DFT results

strontium iron tungstate in P21/c by r2SCAN+U -> modulus of rigidity (G) 52.4 GPa, modulus of elasticity in tension 140 GPa, Poisson's ratio (μ) 0.34, volumetric mass density 6.69 g/cc, bulk modulus −V(∂P/∂V) 141 GPa, AU 0.26
bismuth niobium telluride BiNb3Te3 in P63/m by r2SCAN+rVV10 -> modulus of rigidity (G) 35.1 GPa, modulus of elasticity in tension 89.8 GPa, Poisson's ratio (μ) 0.28, volumetric mass density 7.84 g/cc, bulk modulus −V(∂P/∂V) 66.3 GPa, AU 1.1
V-Rh-Ga compound VRh6Ga in P4/mmm by r2SCAN meta-GGA -> modulus of rigidity (G) 122 GPa, modulus of elasticity in tension 316 GPa, Poisson's ratio (μ) 0.29, volumetric mass density 11.3 g/cc, bulk modulus −V(∂P/∂V) 255 GPa, AU 0.57
scandium sulfide Sc5S6 in C2/m by r2SCAN meta-GGA -> modulus of rigidity (G) 59.7 GPa, modulus of elasticity in tension 146 GPa, Poisson's ratio (μ) 0.22, volumetric mass density 3.31 g/cc, bulk modulus −V(∂P/∂V) 86.6 GPa, AU 0.48
Bi2Sb2Se3Te3 in R3m by r2SCAN+rVV10 -> modulus of rigidity (G) 20.0 GPa, modulus of elasticity in tension 49.6 GPa, Poisson's ratio (μ) 0.24, volumetric mass density 6.86 g/cc, bulk modulus −V(∂P/∂V) 29.2 GPa, AU 1.6
SrCa3V4O12 in Pm by r2SCAN+U -> modulus of rigidity (G) 96.4 GPa, modulus of elasticity in tension 246 GPa, Poisson's ratio (μ) 0.27, volumetric mass density 4.57 g/cc, bulk modulus −V(∂P/∂V) 181 GPa, AU 0.13
Sr4Ca3Mg in P4/mmm by r2SCAN meta-GGA -> modulus of rigidity (G) 8.2 GPa, modulus of elasticity in tension 20.8 GPa, Poisson's ratio (μ) 0.28, volumetric mass density 2.20 g/cc, bulk modulus −V(∂P/∂V) 15.6 GPa, AU 2.0
As2HfO8Sr in C2/m by r2SCAN meta-GGA -> modulus of rigidity (G) 38.1 GPa, modulus of elasticity in tension 93.6 GPa, Poisson's ratio (μ) 0.23, volumetric mass density 5.07 g/cc, bulk modulus −V(∂P/∂V) 47.5 GPa, AU 1.4